Computed values

Task: estimate the r²SCAN+rVV10 shifted to the HSE06 gap result for C14H16N6NiO4S2 in P-1.
Answer: zero-frequency electronic refractive index 1.78, electronic dielectric constant 3.17, real part of the complex refractive index at 589 nm 1.82, zero-frequency electronic birefringence Δn(0) 0.210, birefringence at 589 nm 0.230 and Abbe value 27

Task: estimate the HSE06 result for 2H-SrCoO3.
Answer: computed smallest direct band-gap energy E_g,dir 2.61 eV

Q: What does r²SCAN+U give for Ba2Bi2CuZnF14 in C2/c?
A: The Bader partial charge averaged over Ba sites is 1.76 e, the Bader partial charge averaged over Bi sites is 2.24 e, the Bader partial charge averaged over Cu sites is 1.42 e, the Bader partial charge averaged over Zn sites is 1.50 e and the Bader partial charge averaged over F sites is -0.78 e.

Task: estimate the r2SCAN result for Ba2 Cu3 Nd1 O6 in P4/mmm.
Answer: total moment (4f moments not included) 0.00 μB per formula unit